Simulation summary

compound & space group & case & method & result \\
\hline
monoclinic aluminum antimonate & P2/c, monoclinic & temperature: 300, carriers: electrons, doping: 19 & AMSET in r²SCAN with spin-orbit coupling & electron mobility at 300 K (AMSET) 254 cm²/Vs; Seebeck coefficient calculated with AMSET at 300 K and an electron concentration of 10¹⁹ cm⁻³ -137 μV K⁻¹ \\
sulvanite-type copper vanadium telluride & - & temperature: 300, carriers: electrons, doping: 19 & AMSET, without screening, in r²SCAN with spin-orbit coupling & electron mobility at 300 K (AMSET) 20 cm²/Vs; Seebeck coefficient calculated with AMSET at 300 K and an electron concentration of 10¹⁹ cm⁻³ -546 μV K⁻¹; maximum n-type power factor at 300 K (AMSET) 37.5 μW/(cm K²) \\